wurtzite GaN (P63mc), As on N's site next to a vacancy of N, charge 0, spin 1/2, about Cs symmetry, nucleus: Ga with 4 N at 1.94 to 1.95 Å, 3.2 Å from the atom with the most spin, mean of 2 alike
functional: r2SCAN on HSE06 geometries
nuclear quadrupole coupling constant (NQCC) of gallium-69: -2.69 MHz
atomic spin population (Voronoi partitioning): 0.006 electrons